Task: estimate the r2SCAN result for TlReCl6 (F-43m, No. 216).
Answer: density ρ 4.31 g/cm³, cohesive energy 3.12 eV/atom and total DOS at the Fermi energy 0.61 per eV per atom